1. Ti2Be2C3(0001) [R-3m]: PET-MAD, on a structure that it relaxed and DFT didn't MLIP adsorption energy E_ads of Cl at the MLIP-relaxed geometry -0.82 eV, energy of adsorption of OH from a machine-learning force field (MLFF) at the MLFF-relaxed geometry -0.26 eV, chlorine adsorption energy minus OH adsorption energy, relaxed and evaluated with a machine-learning interatomic potential -0.57 eV
2. CoB [Cmcm], (111) surface: PET-MAD, on a structure that it relaxed and DFT didn't MLIP adsorption energy E_ads of Cl at the MLIP-relaxed geometry -0.83 eV, energy of adsorption of OH from a machine-learning force field (MLFF) at the MLFF-relaxed geometry -0.63 eV, chlorine adsorption energy minus OH adsorption energy, relaxed and evaluated with a machine-learning interatomic potential -0.19 eV
3. MgCuAs(2 1 0) [Pnma]: PET-MAD, on a structure that it relaxed and DFT didn't MLIP adsorption energy E_ads of Cl at the MLIP-relaxed geometry -1.55 eV